First-principles data

Calculations on SiMe4 adsorbed on bare NiSi(010), in the setting Pnma, whose b is the shortest axis (molecular adsorbate, areal density 0.89 nm⁻²) with r2SCAN+rVV10 (remark: the thin slab distorts; the surface is metastable, as it has a lower form) yield a shortest bond from adsorbate H to surface Ni of 2.06 Å, a largest change in C-H bond length on adsorption of 0.017 Å and a largest change in Si-C bond length on adsorption of 0.012 Å.
Calculations on C2H6 adsorption on Ni-terminated δ-Ni2Si(100), axes ordered b < a < c with rev-vdW-DF2 yield a shortest H–Ni bond length between adsorbate and surface of 1.82 Å, a maximum C–H bond distance in the adsorbate of 1.13 Å and an intra-adsorbate C–C bond length of 1.52 Å.